When Cr on Si's site in beta-Si3N4 (P63/m) (charge -1, spin 3/2, about Cs symmetry, nucleus: Si with 4 N at 1.68 to 1.74 Å, 3.1 Å from the atom with the most spin) is calculated with HSE06, the Voronoi spin population of the atom is 0.011 electrons, the PAW-sphere s spin population of the atom is 0.002 electrons, the local p-channel spin population (PAW-sphere projection) is 0.004 electrons and the integrated d spin density inside the atomic PAW sphere is 0.003 electrons. When an O atom (neighbours Ga at 1.81 Å (which has 4 O), Zn at 1.93 Å (4 O), Zn at 1.95 Å (4 O)) in amorphous InGaZnO4 of low density (5.24 g/cm³) (defect-free, quenched sample 5) is calculated with HSE06 ΔSCF on r2SCAN geometries (remark: not checked against measurements; a learned potential made the glass), the O 1s chemical shift in binding energy, referenced to the average of all O sites in the defect-free film is -0.65 eV. We ran r2SCAN+rVV10 on one HF molecule in amorphous SiO2 with one OH group to six Si (modelled as Si36O75H6) (at one cell's lowest site, centred 2.51 Å from the nearest atom of the undisturbed glass, closest contact H to O 1.81 Å) (remark: not checked against measurements; the glass is a bond-switching model) and found that its solution energy (relative to the free gas, negative if bound) is -0.56 eV and its zero-point energy (ZPE) contribution to the energy of solution is 0.07 eV. We ran r2SCAN + transition-state theory with a kT/h prefactor on near-interface O vacancy in GeO2/Ge(001) (2.1 Å into the amorphous GeO2 from interface 1, total charge 0, reaction: Ge-Ge + H2 → Ge-H + H-Ge) (remark: one path at one site in one model; may include a change elsewhere in the stack; not checked against measurements) and found that its log10 of the forward rate constant (s⁻¹) from the ZPE-corrected barrier at 125 °C is -19.0, its log10 of the forward rate constant (s⁻¹) from the ZPE-corrected barrier at 400 °C is -5.7, its log10 of the backward rate constant in s⁻¹, including ZPE correction, at 125 °C is -10.7 and its log10 of the backward rate constant in s⁻¹, including ZPE correction, at 400 °C is -0.8. When an O atom (bonded to S, and to Si of the surface) of intact adsorbed MeSO3H on dried amorphous SiO2, with strained, exposed Si and 1.4 free OH per nm² (coverage 0.69 per nm²) is calculated with r2SCAN+rVV10 (remark: one small patch, and a learned potential made the glass; the surface is metastable, as it has a lower form; at best metastable, as a reacted form is lower), the O-S bond distance is 1.50 Å, the adsorbate–surface O–Si bond length is 1.81 Å and the vertical offset Δz from the highest non-H atom of the pre-adsorption surface is 0.2 Å. We ran r²SCAN on a Ga atom (bonded to 4 O; 3.83 Å from the defect) at an O vacancy (charge +2; the missing O was bonded to 3 Ga; nearest metals Ga at 2.2 Å, Ga at 2.2 Å, Ga at 2.8 Å, Ga at 3.3 Å and Zn at 3.4 Å) in amorphous ternary oxide containing gallium and zinc in a mole ratio of 2 to 1 (remark: such values missed their lab check; a learned potential made the glass; includes a lasting rearrangement of the glass) and found that its nuclear quadrupole coupling constant C_Q of ⁷¹Ga is -10.4 MHz and its asymmetry ηQ of the quadrupole coupling tensor is 0.78. We ran ωB97M-V/SMD//B3LYP-D4 on the aqueous cleavage of the Si-O bond of Si(OH)2-O in the ring Si(OH)2O(SiH2O) (a cluster model of strained SiO2) by F⁻ (3 further explicit waters, etchant at 1 mol/L, associative path) (remark: this method missed its lab check) and found that its gas-phase electronic component of the free-energy barrier at 25 °C is -124.0 kJ/mol, its implicit-solvent correction to the activation free energy at 25 °C is 74.5 kJ/mol, its ΔZPE term of the free-energy barrier ΔG‡ at 25 °C is 13.7 kJ/mol, its ΔH_therm contribution to ΔG‡(25 °C) is -4.8 kJ/mol and its −TΔS contribution to ΔG‡ at 25 °C is 63.9 kJ/mol. We ran ωB97M-V/SMD//B3LYP-D4 on the aqueous cleavage of the Hf-O bond of Hf(OH)3-OY(OH)2(H2O) (a cluster model of doped or mixed HfO2) by OH⁻ (3 further explicit waters, etchant at 1 mol/L, hydrolysis) (remark: this method missed its lab check; includes the metal's uptake of water; the metal may hold too few waters; forms with a further bridge, which can be much lower, were left out) and found that its ΔE_elec of the reactant complex vs. separated reactants is -207.6 kJ/mol, its transition-state electronic energy for Hf–O bond cleavage relative to separated reactants is -152.6 kJ/mol and its electronic energy of the exit-channel complex relative to the separated-reactant asymptote is -154.2 kJ/mol. We ran r²SCAN on an extra Ca atom in organosilicate glass (SiCOH) with CH2 as a quarter of its bridges (Fermi level at mid-gap) (remark: not checked against measurements; the glass is a bond-switching model) and found that its charge state with the lowest formation energy is 2 e. We ran r2SCAN on HSE06 geometries on Cl on C's site next to a vacancy of C in 4H-SiC (P63mc) (4H polytype, charge +2, spin 1/2, on the quasi-cubic site of C and the quasi-cubic site of C, about C1 symmetry, nucleus: Si with 4 C at 1.88 to 1.89 Å, 6.25 Å from the atom with the most spin) and found that its Voronoi spin population of the atom is 0.014 electrons. When polar orthorhombic (Pca21) HfO2 with In on 6.25% of the cation sites and Nb on 6.25% of the cation sites (stress-free, one quasi-random Hf28In2Nb2O64 cell, lowest unconstrained path found for polarization reversal in 32 formula units) is calculated with PBEsol (remark: not checked against measurements), the energy barrier for polarization reversal is 50.0 meV per formula unit. We ran ωB97M-V//r2SCAN+rVV10 on pyrrole adsorbed on amorphous HfO2 with 6.7 OH per nm² (1.19 nm² cell) (remark: not checked against measurements; one patch of a glass that a learned potential made) and found that its adsorption energy of the intact molecule, negative when bound is -0.97 eV. We ran LC-ωPBE-D3(BJ)/SMD//B3LYP-D4 on the aqueous cleavage of the Si-O bond of Si(OH)2F-OSiH3 (a cluster model of SiO2) by water (helped by HF) (3 further explicit waters, etchant at 1 mol/L, associative path) (remark: this method missed its lab check; the change with temperature is unreliable) and found that its lg(k/s⁻¹) per bond from Eyring theory at 80 °C and c(etchant) = 1 mol/L is 1.3. We ran HSE06 on r2SCAN geometries on a Ga atom (bonded to 5 O; 3.49 Å from the defect) at an O vacancy (charge +2; the missing O was bonded to 2 In and 2 Ga; nearest metals In at 2.2 Å, Ga at 2.2 Å, Ga at 2.3 Å, In at 2.4 Å and In at 3.0 Å) in amorphous 3:2:1 indium-gallium-zinc oxide (remark: such values missed their lab check; a learned potential made the glass; includes a lasting rearrangement of the glass) and found that its nuclear quadrupole coupling constant C_Q of ⁷¹Ga is 32.7 MHz. We ran r2SCAN+rVV10 on B substituting for Si at the coincidence interface of C54 TiSi2(001) with two sheets of graphene (substituting for Si 4.5 Å from the interface plane, one solute atom per 0.59 nm², matched at 1:4 surface cells, rotated by 0.1°, graphene strained by -2.8% and -3.4%, with a the shortest axis and c the longest) (remark: not checked against measurements; an idealized interface, with no sites tried inside the graphene; the solute relaxes over 1 Å off that site) and found that its segregation energy from substitutional solution in the TiSi2 bulk (negative when the solute is bound) is -0.66 eV. When the elementary step CHCCHCC* → CHCC* + CHC* on CoAl(110) with mixed Al/Co termination is calculated with rev-vdW-DF2 (remark: this method missed its lab check), the reaction barrier measured from the adsorbed reactant is 1.64 eV. When Na interstitial in a-InGaZnO4 (charge +1, mean over cells' lowest sites) is calculated with r²SCAN (remark: this method missed its lab check; a learned potential made the glass), the nearest-neighbor distance of Na is 2.24 Å. When *CH2CC → *CHCC + *H over Ir(211) is calculated with r2SCAN+rVV10//rev-vdW-DF2 (remark: not checked against measurements), the energy change of the surface reaction, each species adsorbed on its own is 0.26 eV. We ran ωB97M-V//ωB97X-D3(BJ) on gaseous NbO(NH2) (name: amidooxoniobium) (remark: not checked against measurements; a ground state's spin is unsure) and found that its EA_ad is 0.99 eV and its anion VDE is 1.14 eV. When gaseous ReMe4⁺ (triplet, cation of: tetramethylrhenium) is calculated with B2GP-PLYP-D3(BJ)//ωB97X-D3(BJ) (remark: the singlet is spin-contaminated, so the true gap is probably about twice this), the ΔE_elec(singlet − triplet) is 0.42 eV. We ran harmonic transition-state theory on RPBE//rev-vdW-DF2 on the reaction Si(CH3)3(N(C(CH3)(NCH3))(CH3))* → Si(CH3)2(N(C(CH3)(NCH3))(CH3))* + CH3* on Ru(0001) (remark: the reactant is unbound in this method, so this means little) and found that its base-10 logarithm of the forward reaction rate constant in s⁻¹ at 200 °C is 3.7, its base-10 logarithm of the forward reaction rate constant in s⁻¹ at 300 °C is 5.2 and its base-10 logarithm of the forward reaction rate constant in s⁻¹ at 400 °C is 6.2. When the aqueous reaction Al(OH)2(H2O)-OSi(OH)3 + HCl (Al–O cleavage, Al silicate cluster model) (3 further explicit waters, etchant at 1 mol/L, its parts already together, a path on which the metal first binds the new group) is calculated with ωB97M-V/C-PCM//B3LYP-D4 (remark: this method missed its lab check; includes the metal's uptake of water; the metal may hold too few waters; forms with a further bridge, which can be much lower, were left out), the Gibbs free energy of the reactant complex relative to the separated reactants at 25 °C is -29.9 kJ/mol, the Gibbs energy of activation Δ‡G for TS1 measured from the isolated reactants (formation of the Al-Cl bond, 25 °C) is -27.8 kJ/mol, the G(first intermediate) − G(separated reactants) at 25 °C (intermediate with the bond intact and a new non-water group on the metal) is -39.3 kJ/mol, the G_rel of the 2nd TS (H transfer, 25 °C, reference: reactants at infinite separation) is -2.9 kJ/mol, the Gibbs free energy of the second intermediate (bond intact, new non-water ligand on the metal) relative to the separated reactants at 25 °C is -15.0 kJ/mol and the free energy of the third transition state (Al-O bond breaking) with respect to the isolated reactants at 25 °C is 1.4 kJ/mol. We ran r2SCAN+rVV10 on the reaction Si-O + HF → Si-F + H-O of one molecule with one Si-O bond in Si4O5N2 with an amorphous structure (at one 1.65 Å bond picked for a low product, with the attacked Si bonded to 2 O and 2 N, and the leaving O to 2 Si at an angle of 91° to the bond, with the molecule beside it, before it reacts) (remark: a learned potential made the glass) and found that its r(Si_attacked–O_leaving) is 1.65 Å, its Si(attacked)–F(molecule) distance is 3.59 Å, its F(molecule)–H(transferred) distance is 0.98 Å and its separation between the departing oxygen and the hydrogen being transferred is 2.99 Å. We ran HSE06 on r2SCAN geometries on an O atom (bonded to 2 In and 2 Ga; 3.09 Å from the defect) at interstitial H (charge -1; as H on metal; nearest metals In at 1.9 Å, In at 2.0 Å, Ga at 2.6 Å, In at 2.9 Å and Ga at 3.4 Å) in amorphous ternary oxide containing indium and gallium in a mole ratio of 1 to 1 (remark: such values missed their lab check; a learned potential made the glass; usually not the lowest form at this charge; includes a lasting rearrangement of the glass) and found that its electric quadrupole coupling constant C_Q of the O-17 nucleus is 2.37 MHz. When monoclinic (P21/c) HfO2 with Al on 6.25% of the cation sites and compensating vacancies on 1.56% of the O sites (clamped to the polar phase's (111) plane at 0% biaxial strain, in its own lowest orientation, one quasi-random Hf30Al2O63 cell) is calculated with r2SCAN+rVV10 (remark: not checked against measurements; the monoclinic phase is strongly distorted), the average clamped static dielectric constant is 25.7, the strain-clamped static permittivity along the film normal, long axis at ~55° and twofold axis at ~55° to the normal, normal within its acute angle is 21.1, the average high-frequency dielectric constant ε∞ is 4.46, the smallest principal static relative permittivity, strain-clamped is 15.4, the intermediate principal low-frequency dielectric constant at constant strain, ionic plus electronic is 23.5 and the largest principal static εr at constant strain is 38.3. We ran RPBE//rev-vdW-DF2 on the elementary step SiHCH2CHCH2* → CH2CHCH2* + SiH* on NiSi(111) with mixed Ni/Si termination (remark: the surface itself rearranges) and found that its reaction barrier measured from the adsorbed reactant is 0.86 eV. We ran r2SCAN-D4/SMD//B3LYP-D4 on the aqueous Si(OH)2F-OSiH3 + NH2O⁻ reaction (Si–O cleavage, SiO2 cluster model) (3 further explicit waters, etchant at 1 mol/L, associative path) (remark: this method missed its lab check; the change with temperature is unreliable) and found that its lg(k/s⁻¹) per bond from Eyring theory at 80 °C and c(etchant) = 1 mol/L is 3.4. When the B interstitial at the Σ9 [1-10](114) symmetrical tilt boundary in bcc W (one B atom per 0.21 nm² of boundary, pulled along its normal at 0 K with the lateral lattice held, 34-site bicrystal 4.5 Å across at its narrowest with boundaries 13 Å apart, strain counted from the clean bicrystal's length, tension positive) is calculated with PBEsol, the stress along the loading direction at 0% strain is -5.0 GPa, the stress along the loading direction at 3% strain is 9.3 GPa, the stress along the loading direction at 6% strain is 21.0 GPa, the stress along the loading direction at 9% strain is 30.2 GPa, the stress along the loading direction at 12% strain is 37.0 GPa and the stress along the loading direction at 15% strain is 41.7 GPa. We ran HISS on substitutional Ni (Ni_C) in diamond (carbon) (net spin 1 μB at charge +1 and 2 μB at charge 0) (remark: the spin is unsure; such values missed their lab check) and found that its Franck–Condon relaxation energy in charge state +1 after a vertical transition from charge state 0 is 0.23 eV, its Huang–Rhys factor S for relaxation in charge state +1 from the geometry of charge state 0 is 4.9, its effective phonon energy ħΩ in charge state +1, along the +1/0 configuration coordinate is 47 meV, its Franck–Condon relaxation energy in charge state 0 after a vertical transition from charge state +1 is 0.24 eV, its Huang–Rhys factor S for relaxation in charge state 0 from the geometry of charge state +1 is 4.9 and its effective phonon energy ħΩ in charge state 0, along the +1/0 configuration coordinate is 48 meV. We ran HSE06 on r2SCAN geometries on interstitial nickel atom at a 90° Shockley partial dislocation in Si (elemental silicon) (Fd-3m) (Burgers vector 1/6⟨112⟩, line along ⟨110⟩, glide plane (111), core structure: glide set, with the double-period reconstruction, one defect per 15.4 Å of line) (remark: the same calculation in r2SCAN missed its lab check) and found that its dislocation binding energy for a Fermi level 0.09 eV above the valence band maximum, positive if attractive is 0.58 eV and its dislocation binding energy for a Fermi level 0.97 eV above the valence band maximum, positive if attractive is 0.58 eV. When the gas-phase reaction Al(iPr-amd)(C2H5)2 → AlH(iPr-amd)(C2H5) + C2H4 (iPr-amd: N,N'-diisopropylacetamidinate) is calculated with PBE0-D3(BJ) (remark: the same calculation in ωB97M-V missed its lab check), the ΔH_rxn at 298 K is 136.2 kJ/mol and the entropy change of the reaction at 298 K and 1 bar is 155 J/(mol K). We ran r2SCAN+rVV10//rev-vdW-DF2 on the elementary step SiIN(C(CH3)(NCH3))(CH3)* → SiI* + Me-amd* over Si-terminated IrSi(011) in the b < a < c setting (Me-amd: N,N'-dimethylacetamidinate) (remark: the same calculation in rev-vdW-DF2 missed its lab check) and found that its reaction barrier measured from the adsorbed reactant is 0.94 eV.